Computed values

EAM (force field) gives Pt2PdAu3 (P-3m1, No. 164) an incompressibility of 189 GPa.